When ZrHfB4 (Pmmm) is calculated with DFT (r2SCAN), the single-crystal elastic constant C44 is 263 GPa, the single-crystal elastic constant C55 is 271 GPa and the single-crystal elastic constant C66 is 263 GPa.